crystal; symmetry; theory; result
Na3LaU2S6; C2/m, monoclinic; DFT-r2SCAN; "magnitude of ms(U) with SOC 2.41 μB; total ms (with SOC) 5.78 μB per formula unit"
Ni3RhPt12; P4/mmm, tetragonal; DFT-r2SCAN; "magnitude of ms(Ni) with SOC 1.00 μB; magnitude of ms(Rh) with SOC 0.85 μB; total ms (with SOC) 6.65 μB per formula unit"